Simulation summary

DFT (r2SCAN) run on (130)-oriented Ca₄N₂S surface in Cmcm, #63, CaS termination above 2 Ca finished: Ca surface-atom displacement along the outward normal, referenced to the slab center = 0.14 Å, S surface-atom displacement along the outward normal, referenced to the slab center = 0.07 Å
DFT (r2SCAN) run on (11̄0)-oriented triclinic EuMo₆S₈ surface, half a plane of S termination above S finished: S surface-atom displacement along the outward normal, referenced to the slab center = 0.09 Å
DFT (r2SCAN) run on (001)-oriented PrPtAl surface in Pnma, #62, Pr termination above Pt finished: Pr surface-atom displacement along the outward normal, referenced to the slab center = 0.09 Å
DFT (r2SCAN) run on (111)-oriented Heusler Ru₂NbAl surface, half a plane of Nb termination above Ru finished: Nb surface-atom displacement along the outward normal, referenced to the slab center = -0.22 Å